First-principles data

Sr2AlWO6 (Fm-3m, #225)
functional: r2SCAN+rVV10, from the Fermi surface
direction-averaged plasma frequency: 2.19 eV

Zn2W3O8 (R-3m)
functional: r2SCAN+U
formation energy from the elements: -1.85 eV/atom

WRhPt (Imm2, #44)
functional: r2SCAN with the coupling to phonons
electronic heat capacity coefficient γel (r2SCAN functional): 5.27 mJ/(mol K²)

W4Al3B4 (Immm, #71)
functional: r2SCAN+rVV10, with independent particles
imaginary refractive index k of the film at 193 nm: 2.70
optical constant n of the film at a wavelength of 193 nm: 1.97
thickness needed to block 193 nm light to OD 3: 39 nm

ZrNb7 (Im-3m, #229)
functional: r2SCAN meta-GGA
magnetic moment: 0.00 Bohr magnetons per atom

Cu4ZnS5 (P3m1, #156)
functional: r2SCAN meta-GGA
volume per atom: 17.4 Å3/atom

Cu2MnTe2 (R-3m, #166), (0001) surface plane
functional: r2SCAN+rVV10
IP: 4.66 eV

MgZnAsBr (P-3m1, #164), temperature: 900, bands: hse06, carriers: electrons, doping: 19
functional: strained cells' stresses (r2SCAN)
longitudinal modulus used as AMSET input: 43 GPa

LiUCo2B8 (Pmc21)
functional: r2SCAN meta-GGA
volume per atom: 9.0 Å3/atom

CdGaAlSiAs4 (Pc, #7)
functional: r2SCANh
low-frequency dielectric constant: 11.7

Ba4PtBi2 (I-42d, #122), temperature: 600, bands: hse06, carriers: electrons, doping: 19
functional: phonons at Γ and the response to a field (r2SCAN+rVV10)
static dielectric constant used in AMSET: 35.2
effective POP energy: 9 meV

Sc4AlP5 (I4/m, #87)
functional: Meep, on r2SCAN
ER of the wire-grid polarizer (WGP) at 365 nm: 30.4 dB
TM transmittance of the wire-grid polarizer at 365 nm: 65 %